## LuOBr, free-standing 2D crystal, bilayer, parallel stacking, Br over O
mBEEF results
CBM depth below vacuum: 3.2 eV

## NiO2, sheet, two layers, turned 180°, O over O
TASK results
CBM depth below vacuum: 6.9 eV

## Po3Bi2, sheet, two layers, parallel, Po over a deeper Po
TM results
CBM depth below vacuum: 4.5 eV

## Mg2Ga2S5 (magnesium gallium sulfide), free-standing 2D crystal, two monolayers in the same orientation, sulfur above sulfur
HISS results
CBM depth below vacuum: 3.5 eV

## GeP, free-standing 2D crystal, untwisted bilayer, P over a subsurface P site of the other layer
HLE17 results
CBM depth below vacuum: 5.4 eV

## Sc2Se3, sheet, two layers, parallel, Se over a deeper Se
r²SCAN+D3(BJ) results
CBM depth below vacuum: 4.9 eV

## HfSSe, free-standing 2D crystal, 180°-twisted bilayer, Se-on-Hf stacking
DFT (LDA) results
CBM depth below vacuum: 5.3 eV

## SnHgSe2 (tin mercury selenide), free-standing 2D crystal
PBEsol+D3 results
remark: doubtful
CBM depth below vacuum: 4.4 eV

## GaTeSiAs, free-standing 2D crystal, bilayer, parallel stacking, Te over Si
r²SCAN+D3(BJ) results
remark: doubtful
CBM depth below vacuum: 4.6 eV

## Ga2TeSe, free-standing 2D crystal
r²SCAN+D3(BJ) results
remark: doubtful
CBM depth below vacuum: 3.6 eV

## PbAt2, free-standing 2D crystal, untwisted bilayer, At over a subsurface At site of the other layer
HISS+SOC results
CBM depth below vacuum: 4.5 eV

## Pb2Bi2S5 (lead bismuth sulfide), free-standing 2D crystal, bilayer, 180° twist, S on top of S
r²SCAN+rVV10 results
CBM depth below vacuum: 5.2 eV